First-principles data

Calculations on NaCl-type GaN with 25% Ca and 25% Sn substitution on the cation sublattice (fully relaxed, single Ga24Ca12Sn12N48 SQS) with DFT (LDA) (remark: the same calculation in r2SCAN+rVV10 missed its lab check) yield an energy above the wurtzite phase of 225.9 meV per formula unit. Calculations on NH3 adsorbed on Ir(111) precovered with 1.2 (Cp) per nm² (1.61 nm² cell) with RPBE//rev-vdW-DF2 (remark: the same calculation in rev-vdW-DF2 missed its lab check on clean surfaces) yield an adsorption energy (negative values indicate binding) of -0.46 eV. Calculations on a Mg-for-Hf substitution neighboring the H interstitial in ordered Hf0.5Zr0.5O2 (space group Pc) (M_tot = 1 μ_B at q = -2, M_tot = 0 μ_B at q = -3) with HISS (remark: one charge is never the lowest (negative U); the pair isn't bound at some charges; one vibration describes it poorly; such values missed their lab check) yield a Huang–Rhys factor in charge state -2, starting from the geometry of charge state -3 of 30, an effective vibrational energy ħΩ of the charge -2 state along the -2/-3 configuration coordinate of 85 meV and an effective vibrational energy ħΩ of the charge -3 state along the -2/-3 configuration coordinate of 45 meV. With ωB97M-V/SMD//B3LYP-D4 with no outer waters, we obtain for aqueous [TaO(C6H4NO2)(OH)3]⁻ (distorted octahedral, singlet, ligand bound by 1 carboxyl O and 1 ring N; ligand, in any protonation state: picolinate) an IAO charge on Ta of 1.86 e, an intrinsic atomic orbital charge on the picolinate ligand of -0.55 e, a mean IAO charge of the hydroxo ligands of -0.49 e, a q_IAO(O_oxo) of -0.86 e and a max q_IAO(H) of 0.398 e. With DFT-HSE06, we obtain for a Pd-for-Al substitution in ordered AlSb0.125As0.875 (space group F-43m) (ordered alloy, 16e site, first shell of 3 As and 1 Sb atoms, mean neighbour distance 2.49 Å) (remark: a lower state may be missing) a photoluminescence linewidth at 300 K for recombination of a valence-band hole with the defect in charge state -1 of 0.25 eV. Calculations on Pbcn-phase HfO2 with Sr and Mo substituting 3.12% and 3.12% of the cations, respectively (fully relaxed, single Hf30SrMoO64 SQS) with HSE06 on r²SCAN+rVV10 geometries (remark: not checked against measurements) yield a ΔE relative to the polar Pca2_1 phase of -15.7 meV per formula unit. With rev-vdW-DF2//r²SCAN+rVV10, we obtain for the reaction O-H* + Ta(OEt)5 → O-Ta(OEt)4* + EtOH (first ligand exchange) on (101) face of α-cristobalite (SiO2) bearing 4.9 single silanols (≡Si–OH) per square nanometre (cell area 1.63 nm²) (remark: not checked against measurements) a ΔE_ads of the pre-reaction complex (negative when bound) of -1.51 eV, an overall reaction energy ΔE (isolated reactants → isolated products) of -0.82 eV, an energy of reaction ΔE_r at the most favourable site studied (reactants and products both separated) of -1.28 eV, a reaction energy from isolated reactants to adsorbed products (before desorption) of -1.89 eV and a desorption energy of the gaseous byproduct of 1.08 eV. With rev-vdW-DF2, we obtain for atomic N adsorbed on Ru(0001) precovered with 5.9 Cl per nm² (1.02 nm² cell) (remark: this method missed its lab check on clean surfaces) a formation energy relative to NH3(g) and H2(g) of 0.18 eV and a change in adsorbate binding energy from the clean surface (positive = weakened, negative = strengthened) of 0.55 eV. Calculations on Si3H8* dissociating to SiH3SiH2SiH2* + H* on Ni/Si-terminated NiSi(111) at 0.6 iPr-dad/nm² (1.54 nm² cell, iPr-dad: 1,4-diisopropyl-1,4-diazabutadiene) with optB88-vdW//rev-vdW-DF2 (remark: the same calculation in rev-vdW-DF2 missed its lab check on clean surfaces' barriers; getting through the layer probably has a higher barrier; no saddle, as the path falls straight to the products) yield an energy of the highest point on the proposed reaction path with respect to the isolated adsorbed products of 1.30 eV and a maximum energy along the proposed reaction path, relative to the gas-phase reactant of -0.64 eV. Calculations on an Al-for-Si substitution neighboring a P-for-Si substitution in zircon-type HfSiO4 (charge +1, spin 1/2, about Cs symmetry, nucleus: Hf with 8 O at 2.06 to 2.29 Å, 2.2 Å from the atom with the most spin) with DD-PBE0 on HSE06 geometries yield an atomic spin population (Voronoi partitioning) of -0.009 electrons. Calculations on the protonolysis reaction AlCl3(g) + CH3SH(g) → Al(CH3S)Cl2(g) + HCl(g) with collision-limit rate theory on PW6B95-D3(BJ)//ωB97X-D3(BJ) (remark: the same calculation in ωB97M-V missed its lab check on rates; no saddle was found, and the real rate may be far lower) yield a log10 of an upper bound on the high-pressure-limit rate coefficient in cm³ molecule⁻¹ s⁻¹ at 100 °C of -16.0, a log10 of an upper bound on the high-pressure-limit rate coefficient in cm³ molecule⁻¹ s⁻¹ at 200 °C of -14.7, a log10 of an upper bound on the high-pressure-limit rate coefficient in cm³ molecule⁻¹ s⁻¹ at 300 °C of -13.8 and a log10 of an upper bound on the high-pressure-limit rate coefficient in cm³ molecule⁻¹ s⁻¹ at 400 °C of -13.2. Calculations on a Cd-for-Sn substitution in cassiterite (SnO2) (charge 0, spin 1, about D2h symmetry, nucleus: Sn with 6 O at 2.04 to 2.07 Å, 2.04 Å from the atom with the most spin, mean of 2 alike) with PBEsol on HSE06 geometries yield an atomic spin population (Voronoi partitioning) of -0.001 electrons. Calculations on S_Si at the ISF on the (111) plane in SiC (space group F-43m) (in the q = 0 charge state) with r²SCAN (VASP) yield a defect relaxation volume away from the fault, in the bulk-like region of 1.6 Å3. With HSE06-D3(BJ) on r²SCAN+rVV10 geometries, we obtain for an antiparallel bilayer of GaSe-type AlSe on PtSe2 in AbC CbbC stacking (stacking order: bottom → top, anions: uppercase, in-plane lattices: strained to match) (remark: not checked against measurements; sensitive to the layer spacing, which this method didn't relax) an energy relative to AbC AccA stacking of 131.53 meV per unit cell. Calculations on an In atom (bonded to 6 O; 3.75 Å from the defect) at an O vacancy (charge +2; the missing O was bonded to 2 In and 1 Ga; nearest metals Ga at 2.2 Å, In at 2.5 Å, Ga at 2.5 Å, In at 2.9 Å and In at 3.5 Å) in amorphous oxide of In and Ga in the atomic ratio 1:2 with LAK on r²SCAN geometries (remark: such values missed their lab check, which had only other elements; a learned potential made the glass) yield a ¹¹⁵In quadrupolar coupling constant C_Q of 185 MHz. With DFT-r2SCAN, we obtain for an In-for-W substitution in WC (space group P-6m2) a Bader charge on In of 1.12 e, a local magnetic moment on In of 0 μ_B, a trace of the relaxation volume tensor of 5.0 Å3, a shortest indium-carbon distance of 2.35 angstrom and a shortest indium-tungsten distance of 2.82 angstrom. Calculations on Al(CH3)3 adsorbed on Al-terminated Al3Ti(110) precovered with 8.6 CH3 per nm² (1.4 nm² cell) with rev-vdW-DF2 (remark: this method missed its lab check on clean surfaces; the surface itself rearranges; the layer rearranges into a lower form than its reference; an adsorbed state may be short-lived; it may split as it lands; the layer has a lower arrangement that the search missed; the layer is metastable; it binds differently on the clean surface) yield a change in adsorbate binding energy from the clean surface (positive = weakened, negative = strengthened) of 0.48 eV. With LAK on r²SCAN geometries, we obtain for an In atom (bonded to 7 O at 2.13 to 2.43 Å) in amorphous In-Ga oxide (In:Ga = 2:1) (defect-free, quenched sample 3) (remark: such values missed their lab check, which had only other elements; a learned potential made the glass) a ¹¹⁵In quadrupolar coupling constant C_Q of -148 MHz. With HSE06 on r²SCAN geometries, we obtain for an extra Ag atom in fluorosilicate glass (SiOF) with 7% F (charge state q = 0, lowest-energy site per supercell, averaged over supercells) (remark: not checked against measurements; the glass is a bond-switching model) a solution energy relative to a free silver atom of 0.11 eV. Calculations on an Al-for-Ga substitution neighboring a P-for-N substitution in wurtzite GaN (M_tot = 1 μ_B at q = +1, M_tot = 0 μ_B at q = 0) with DFT-HSE06 (remark: the pair isn't bound at some charges) yield a total mass-weighted distortion ΔQ (+1/0) of 1.26 amu^½ Å and a maximum atomic displacement between charge states +1 and 0 of 0.07 angstrom. Calculations on Zr at an Ni site in a-Ni50Ta50 (arithmetic mean over sites) with RPBE on r²SCAN geometries (remark: not checked against measurements; a learned potential made the glass; only 2 sites gave a value) yield a substitution energy relative to bulk Zr and bulk Ni of 1.17 eV. Calculations on an In atom (bonded to 6 O; 2.96 Å from the defect) at interstitial H (charge -1; as a hydroxyl; nearest metals Ga at 2.3 Å, Zn at 2.6 Å, In at 2.7 Å, Ga at 2.8 Å and In at 2.8 Å) in a-InGaZnO (In:Ga:Zn = 3:1:2) with DFT-r2SCAN (remark: such values missed their lab check, which had only other elements; a learned potential made the glass; it may ionize in a larger cell; metals trap two of the electrons, and in HSE06 such forms are almost never as stable as charge +1) yield a ¹¹⁵In quadrupolar coupling constant C_Q of -122 MHz and an asymmetry η_Q of the quadrupole coupling tensor of 0.70. Calculations on the surface step RhF6* → RhF5* + F* on the Si-terminated (011) facet of MnP-structured RhSi (axis convention b < a < c) at 12.6 Si/nm² precoverage (supercell area of 1.58 nm²) with optB88-vdW//rev-vdW-DF2 (remark: the same calculation in rev-vdW-DF2 missed its lab check on clean surfaces' barriers; the surface itself rearranges; the layer rearranges into a higher form than its reference, and a lower one may exist; the search may have missed a lower arrangement of the layer; no saddle was found on the path; further bonds break past the saddle) yield a maximum energy along the proposed reaction path, relative to the gas-phase reactant of -8.14 eV. Calculations on a Ga atom (bonded to 4 O; to 5 O without the defect; 3.04 Å from the defect) at interstitial H (charge +1; as a hydroxyl; nearest metals Ga at 2.3 Å, Zn at 2.5 Å, Ga at 2.7 Å, In at 2.7 Å and Ga at 3.0 Å) in a-InGaZnO (In:Ga:Zn = 3:2:1) with LAK on r²SCAN geometries (remark: such values missed their lab check; a learned potential made the glass; the sign means little, as η is near 1) yield a ⁷¹Ga C_Q of -16.3 MHz.